DFT (r2SCAN) predicts that an O atom (bonded to 3 In; 2.63 Å from the defect) at an O vacancy holding one H (charge -1; as H on metal; the missing O was bonded to 2 In and 1 Zn; nearest metals Zn at 1.7 Å, In at 1.7 Å, In at 2.3 Å, Zn at 3.2 Å and In at 3.3 Å) in low-density amorphous structure of InGaZnO₄ at 5.53 grams per cubic centimetre (remark: such values missed their lab check; a learned potential made the glass; metals trap two of the electrons, and in HSE06 such forms are almost never as stable as charge +1; the sign means little, as η is near 1) has a ¹⁷O NMR quadrupolar coupling parameter C_Q of 3.41 MHz and an EFG asymmetry parameter η of 0.92.